According to r²SCAN, In4B3P6Sb in R3m, #160 has an average volume per atom of 20.5 A^3/atom.